Computed values

Ga$_2$Al$_2$BP$_5$ (R3m, #160); HSE06 hybrid DFT; calculated band gap 1.64 eV
magnesite (magnesium carbonate) (R-3c, #167), -0.75% isotropic strain within the (0001) plane; PET-OMat-S (machine-learned potential); energy relative to the unstrained cell 1.023 meV/atom; mean in-plane stress, positive in tension -2.271 GPa
Mg3Pt2Au (P4/mmm); HSE06 hybrid DFT; density of states within about 0.4 eV of the Fermi level 0.212 states/eV per atom
YLi2RbCl6 (#148), under 2 GPa; DFT-LDA; calculated smallest direct gap 5.206 eV